amorphous SiO2 surface model (OH coverage = 4.1 nm⁻²), band of the antisymmetric C-H stretch of CH3 bonded to Si (4 modes per cell) at the reacting site after the step O-H* + SiMe3(NMe2) → O-SiMe2(NMe2)* + CH4, simulation cell of 1.5 nm²
functional: r²SCAN+rVV10
remark: such values missed their lab check in r2SCAN+rVV10; one small patch, and a learned potential made the glass; noisy force constants; the product may have lower forms
position of the band's lowest-lying mode in the harmonic approximation: 3101 cm^-1
ω_harm (highest mode of the band): 3118 cm^-1

Si(111), with one H on each top Si atom, band of the bend of SiH bonded to three Si (6 modes per cell) at the reacting site after the step Si-H* + MoO2Cl2 → Si-MoO2Cl* + HCl, 1.2 nm² cell
functional: r²SCAN+rVV10
remark: the product may have lower forms
position of the band's lowest-lying mode in the harmonic approximation: 620 cm^-1
ω_harm (highest mode of the band): 636 cm^-1